Simulation summary

Q: What does r2SCAN meta-GGA give for Sm₂MoSiO₈ in I4̄?
A: The density is 6.25 g cm⁻³ and the decomposition energy (negative if stable) is -2 meV/atom.

Q: What does r²SCAN+rVV10 give for thallium vanadium sulfide (Tl₃VS₄) in I4̄3m?
A: The density is 6.23 g cm⁻³, the decomposition energy (negative if stable) is -82 meV/atom and the E_coh is 3.76 eV/atom.
In the lab, it shows a density of 6.22 g/cm³ (cubic, single crystal, 298 K).

Q: What does r2SCAN meta-GGA give for LaPd6B2 in P6/mmm?
A: The density is 8.87 g cm⁻³, the decomposition energy (negative if stable) is 2 meV/atom, the E_coh is 5.09 eV/atom and the D(EF) is 0.25 per eV per atom.

Q: What does r2SCAN meta-GGA give for RhIr₃B in P3m1?
A: The density is 18.10 g cm⁻³, the decomposition energy (negative if stable) is 72 meV/atom, the E_coh is 6.70 eV/atom and the D(EF) is 0.71 per eV per atom.

Task: estimate the r²SCAN+rVV10 result for Ra₂Pt₂I in P6₃/mmc.
Answer: density 9.18 g cm⁻³, decomposition energy (negative if stable) -20 meV/atom, E_coh 4.57 eV/atom and D(EF) 0.60 per eV per atom

Q: What does r2SCAN meta-GGA give for LiDySiO₄ in Pnma?
A: The density is 5.20 g cm⁻³ and the decomposition energy (negative if stable) is 21 meV/atom.

Q: What does r2SCAN meta-GGA give for Zr₃B₄N in R3̄m?
A: The density is 6.39 g cm⁻³, the decomposition energy (negative if stable) is 30 meV/atom, the E_coh is 7.08 eV/atom and the D(EF) is 0.20 per eV per atom.

Task: estimate the r2SCAN meta-GGA result for LiAu₃Bi₂ in R3̄m.
Answer: density 13.34 g cm⁻³, decomposition energy (negative if stable) 102 meV/atom, E_coh 2.88 eV/atom and D(EF) 0.27 per eV per atom

Q: What does r2SCAN meta-GGA give for Zr6IrIn2 in P-62m?
A: The density is 8.06 g cm⁻³, the E_coh is 5.59 eV/atom and the D(EF) is 1.045 per eV per atom.

Q: What does r²SCAN+rVV10 give for Cs2HfI6 in Fm-3m?
A: The density is 5.16 g cm⁻³, the decomposition energy (negative if stable) is -69 meV/atom and the E_coh is 3.34 eV/atom.

Task: estimate the r2SCAN meta-GGA result for BC8 elemental silicon.
Answer: density 2.54 g cm⁻³, decomposition energy (negative if stable) 187 meV/atom and D(EF) 0.04 per eV per atom
Measurements on Si (Ia-3) find a density of 2.559 g/cm³ (Si-III (gamma), cubic, metastable, after pressure release).

Task: estimate the DFT (PBE) result for NaLiSe in Pnma.
Answer: density 3.02 g cm⁻³, decomposition energy (negative if stable) -5 meV/atom and E_coh 2.95 eV/atom

Q: What does r²SCAN+rVV10 give for Ra₂MgCl₆ in I4/m?
A: The density is 4.83 g cm⁻³ and the E_coh is 4.17 eV/atom.

Q: What does r²SCAN+D4 give for Ti₂Te₃ in R3m?
A: The density is 6.01 g cm⁻³ and the D(EF) is 0.373 per eV per atom.

Q: What does r2SCAN meta-GGA give for KMgAs in P4/nmm?
A: The density is 2.86 g cm⁻³, the decomposition energy (negative if stable) is -123 meV/atom and the E_coh is 2.66 eV/atom.

Q: What does r²SCAN+D4 give for Li₂ZnO₂ in P4₂/nmc?
A: The density is 3.89 g cm⁻³ and the decomposition energy (negative if stable) is 44 meV/atom.

Q: What does r²SCAN+rVV10 give for CsGaTe2 in I-4m2?
A: The density is 5.29 g cm⁻³, the decomposition energy (negative if stable) is 79 meV/atom and the E_coh is 3.02 eV/atom.

Task: estimate the DFT (PBE) result for Ba₂Ga₃SnH₃ in P3m1.
Answer: density 5.37 g cm⁻³, decomposition energy (negative if stable) 1 meV/atom, E_coh 2.88 eV/atom and D(EF) 0.01 per eV per atom

Task: estimate the r²SCAN+D3 result for SrCu2CdCl6 in P312.
Answer: density 3.63 g cm⁻³ and decomposition energy (negative if stable) 56 meV/atom

Q: What does r2SCAN meta-GGA give for Ni₃Zn₅ in Cmmm?
A: The density is 8.64 g cm⁻³, the decomposition energy (negative if stable) is 26 meV/atom, the E_coh is 2.87 eV/atom and the D(EF) is 0.42 per eV per atom.

Task: estimate the r2SCAN meta-GGA result for MgMn2Bi2 in P-3m1.
Answer: density 7.05 g cm⁻³, decomposition energy (negative if stable) 84 meV/atom and E_coh 2.59 eV/atom

Task: estimate the r2SCAN meta-GGA result for HgCd₃Se₄ in C2/m.
Answer: density 6.40 g cm⁻³, decomposition energy (negative if stable) 114 meV/atom and E_coh 2.25 eV/atom

Q: What does r²SCAN+rVV10 give for K₂SnSe₃ in Cmc2₁?
A: The density is 3.67 g cm⁻³ and the E_coh is 3.23 eV/atom.
In experiments on K2SnSe3 (triclinic, P-1), the density is 3.53 g/cm³ (single crystal, calculated from X-ray cell).

Q: What does r²SCAN+rVV10 give for Rb₂PdH₄ in I4/mmm?
A: The density is 3.24 g cm⁻³, the decomposition energy (negative if stable) is -24 meV/atom and the E_coh is 2.54 eV/atom.